Computed values

Task: estimate the DFT-PBE result for a Nb_Ti center (next to 6 Se) in TiSeTe (P6̄m2) (25% Nb).
Answer: mean density of states in a window of roughly ±0.4 eV centred on E_F 0.722 states/eV per atom

Q: What does DFT-PBEsol give for the CuAgI₂ (112̄0) surface (P3m1) (6.5 Å film)?
A: The average nearest-neighbour interatomic distance is 2.582 Å, the film thickness (nucleus to nucleus) is 4.869 Å and the shortest interatomic contact is 2.522 Å.

Task: estimate the PBE+D3(BJ) result for Janus SnSSe (P3m1).
Answer: average volume per atom 24.0 Å3/atom

Task: estimate the DFT-PBE result for a (0001)-oriented slab of Sn₂Hf (about 13 Å thick, with Si for the outermost Sn).
Answer: average nearest-neighbour interatomic distance 2.792 Å, thickness between the outermost atoms 9.944 Å and first-neighbor distance from a substitutional site to the film's host atoms 2.726 Å

Task: estimate the DFT-PBE result for the Ag₂Sc (001) surface (I4/mmm) (17.9 Å film).
Answer: average nearest-neighbour interatomic distance 2.932 Å, film thickness (nucleus to nucleus) 16.56 Å and shortest interatomic contact 2.923 Å

Task: estimate the DFT-HSE06 result for Al₃Sb₂P (I4̄m2).
Answer: calculated min. direct gap 1.524 eV

Task: estimate the DFT-PBE result for the ordered Hf₀.₅Ti₀.₅Si₂ (010) surface (Amm2) (5.4 Å film).
Answer: mean density of states in a window of roughly ±0.2 eV centred on E_F 0.834 states/eV per atom

Task: estimate the PBE0 result for a Ga_Al center (site 1 of 2) in ordered Sc₀.₅Al₀.₅N (P3̄m1) (1 in 12).
Answer: calculated widest gap in the density of states around E_F 2.065 eV and calculated energy separation between the highest filled and lowest empty states 2.065 eV

Task: estimate the PW91 result for the (11-20) surface of InAlP2 (P3m1) (18.0 Å film).
Answer: ionization energy 5.29 eV

Q: What does DFT-PBEsol give for the ordered PbS₀.₅Se₀.₅ (100) surface (P4/nmm) (8.6 Å film)?
A: The electron affinity χ is 3.53 eV.

Task: estimate the DFT-PBEsol result for ordered Ga₀.₅Al₀.₅Sb (Cm).
Answer: softest optical mode frequency at q = 0 (negative if unstable) 49.24 cm⁻¹

Task: estimate the PET-OMat-S+D3(BJ) (machine-learned potential) result for a P_In[0] center in InP (32-atom cell, In-rich).
Answer: ΔE_f 2.35 eV